First-principles data

A15 V3Co, at 300 K / DFT (r2SCAN) / median mean free path of heat-carrying phonons: 76 nm / median group velocity vg of the heat carriers: 2.3 km s⁻¹ / median lifetime of heat-carrying phonons: 36 ps
Cs2RbV3F12 (P-1), at 300 K / r2SCAN+U / median mean free path of heat-carrying phonons: 1.3 nm / median group velocity vg of the heat carriers: 1.8 km s⁻¹ / median lifetime of heat-carrying phonons: 0.65 ps